* MgYAu2Zn2 in P-3m1: PET-OMat-S (machine-learned potential) (remark: without LO-TO splitting) highest Γ-point phonon frequency 232 1/cm